Q: What does DFT (PBEsol) give for neutral rhodium on the gold site (Rh_Au) in SrRhAuGa2 [P4/nmm, tetragonal] (30-atom cell)?
A: The density of states within about 0.4 eV of the Fermi level is 0.409 states/eV per atom.

Task: estimate the DFT (PBEsol) result for MnFe4Ni5 [P4/m].
Answer: transverse speed of sound in a polycrystal 3.364 km/s and elastic Debye temperature 504.4 K

Q: What does PET-OMat-S (machine-learned potential) give for lithium at the palladium position (Li_Pd) (4-fold site) in La2Pd3CuAl4 [P-4m2, tetragonal] (1 in 12)?
A: The substitution energy is 1.6 eV.

Task: estimate the PBEsol+DMFT result for manganese at the iron position (Mn_Fe) in Fe2Co3Pt4 [C2/m, monoclinic] (25% Mn).
Answer: largest lasting moment of a d shell in the paramagnet 3.570 μB and largest instantaneous moment of a d shell 3.740 μB

Task: estimate the hybrid DFT (HSE06) result for the Ag4ZnIn2 (001) surface [C2/m, monoclinic] (14.6 Å film) (remark: doubtful: it includes the strain energy of another functional's geometry).
Answer: surface energy 0.6 J/m²

Task: estimate the DFT (PBEsol) result for Na2LaSbS4 [P2/m, monoclinic].
Answer: transverse speed of sound in a polycrystal 2.568 km/s and elastic Debye temperature 296.0 K

Task: estimate the DFT (PBEsol) result for the corundum-type indium sulfide (11-20) surface (6.6 Å film).
Answer: electron affinity 5.3 eV

Task: estimate the DFT (r2SCAN) result for a neutral aluminum monovacancy (V_Al) in Mg3Pt3Al2 [P63/mcm, hexagonal] (32-atom cell).
Answer: density of states within about 0.4 eV of the Fermi level 0.377 states/eV per atom

Task: estimate the DFT (PBEsol) result for the (10-10) surface of La3Pt2NiSn3 [P-62m] (6.6 Å film).
Answer: work function 2.8 eV

Q: What does DFT (r2SCAN) give for nickel at the cobalt position (Ni_Co) (next to 6 Fe and 2 Mn) in MnFe5Co6 [C2/m, monoclinic] (1 in 12)?
A: The density of states within about 0.4 eV of the Fermi level is 0.398 states/eV per atom, the spin polarisation near the Fermi level is -28.72 %, the net spin moment of the cell is 57.62 μB and the largest spin moment on one atom is 3.531 μB.

Q: What does hybrid DFT (HSE06) give for zinc at the silver position (Zn_Ag) in α′-Ag3In [Pm-3m, cubic] (1 in 24) (remark: doubtful)?
A: The density of states within about 0.4 eV of the Fermi level is 0.274 states/eV per atom.

Task: estimate the DFT (r2SCAN) result for the LaAgCuGe2 (100) surface [I-4m2, tetragonal] (8.5 Å film).
Answer: mean distance to the nearest neighbour 2.613 Å, distance between the film's outermost nuclei 6.589 Å and shortest distance between two atoms 2.412 Å

Q: What does DFT (PBEsol) give for CrMnRuSb [F-43m, cubic] (remark: doubtful)?
A: The formation energy is 0.0 eV per atom.

Task: estimate the TASK result for the (010) surface of SnGe3Se3Te [Cm] (10.1 Å film).
Answer: ionization energy 4.9 eV

Q: What does rSCAN give for Ge substituting for Si (9-fold site) in Sc2ZrNi4Si4 [Immm] (12.5% Ge)?
A: The density of states within about 0.4 eV of the Fermi level is 0.485 states/eV per atom.

Task: estimate the hybrid DFT (HSE06) result for a slab model of the (110) surface of Sr2PdCuAs4 (about 8 Å thick (on the ordered crystal's own axes), with Ni for the outermost Pd).
Answer: theoretical band gap 0.0 eV